First-principles data

Q: What does r2SCAN + spin-orbit coupling give for HfNi₅ (Cmmm, No. 65)?
A: The orbital moments (spins along a, Hf) is -0.003 μB and the orbital moments (spins along c, Hf) is -0.005 μB.

Task: estimate the r2SCAN+U shifted to the HSE06 gap result for TlNiPdF5 (Imma).
Answer: refractive index at long wavelengths 1.77, electronic permittivity 3.13, refractive index at 589 nm 1.81, birefringence at long wavelengths 0.048, birefringence at 589 nm 0.056 and onset of direct absorption at 1 per μm 2.72 eV

Q: What does r2SCAN give for Ba2PbTeO6 (C2/m)?
A: The formation energy is -2.11 eV per atom.

Q: What does r2SCAN give for ordered Ba₀.₇₅Ca₀.₂₅Al₂ (R3m, No. 160)?
A: The reflectance (450 nm) is 58 %, the reflectance (550 nm) is 59 %, the reflectance (633 nm) is 63 % and the reflectance (650 nm) is 64 %.

Task: estimate the r2SCAN result for huttonite (ThSiO₄).
Answer: bulk over shear modulus 2.29, longitudinal sound speed 6.00 km/s, transverse sound speed 3.15 km/s, mean sound speed 3.52 km/s, Debye temperature 453 K and minimum lattice thermal conductivity 1.3 W/(m K)

Q: What does r2SCAN+rVV10 shifted to the HSE06 gap give for (CH3NH3)2NaRuBr6 (C2/m)?
A: The calculated onset above band gap is 0.16 eV, the onset of direct absorption at 10 per μm is 4.31 eV, the direct absorption at 589 nm is 1.3 per μm and the efficiency of an ideal solar cell 0.5 μm thick by direct absorption is 9.5 %.

Task: estimate the r2SCAN+U shifted to the HSE06 gap result for SrMn₂F₆ (C2/m, No. 12).
Answer: onset of direct absorption at 1 per μm 6.29 eV, calculated onset above band gap 1.46 eV, onset of direct absorption at 10 per μm 8.43 eV, direct absorption at 589 nm 0.00 per μm and efficiency of an ideal solar cell 0.5 μm thick by direct absorption 0.0 %

Q: What does r2SCAN give for Ba₂AlSn₃ (Cm, No. 8)?
A: The elastic constant (C11) is 75.6 GPa, the elastic constant (C12) is 9.2 GPa, the elastic constant (C13) is 19.9 GPa, the elastic constant (C22) is 85.2 GPa, the elastic constant (C23) is 33.7 GPa and the elastic constant (C33) is 61.3 GPa.

Task: estimate the r2SCAN+U result for SrMn3(P2O7)2 (P21/c).
Answer: electron effective mass 0.49 electron masses

Task: estimate the r2SCAN result for Mg₄Sn₂Bi (P2₁/m, No. 11).
Answer: resistivity times mean free path along worst axis 27.2 ×10⁻¹⁶ Ω m²

Task: estimate the r2SCAN result for Ce₂Th₃PaP₆ (C2/m, No. 12).
Answer: formation energy -1.70 eV per atom

Task: estimate the r2SCAN+rVV10 result for C19H16ClNO (P-1).
Answer: mean Bader charge (C) 0.10 e, mean Bader charge (H) 0.06 e, mean Bader charge (O) -1.16 e, mean Bader charge (N) -1.29 e and mean Bader charge (Cl) -0.26 e